Calculations on the W–Sn complex (W<sub>Hf</sub>–Sn<sub>Hf</sub>) in monoclinic HfO<sub>2</sub> (P2<sub>1</sub>/c) (charge +1, spin 1/2, about C1 symmetry, nucleus: Hf with 7 O at 2.03 to 2.24 Å, 3.29 Å from the atom with the most spin) with DD-PBE0 on HSE06 geometries yield a spin density integrated over the atom's Voronoi cell of 0.001 electrons.